Calculations on the Al(CH<sub>3</sub>)Br<sub>2</sub>/Mo(111) adsorption system with rev-vdW-DF2 yield a d(Al_ads–Mo_surf), shortest of 2.67 Å, a d(Br_ads–Mo_surf), shortest of 2.59 Å, a d(C_ads–Mo_surf), shortest of 2.27 Å, a largest Al-Br bond length inside the adsorbate of 2.60 Å, an Al–C bond length in the adsorbate of 2.18 Å and a largest C-H bond length inside the adsorbate of 1.11 Å.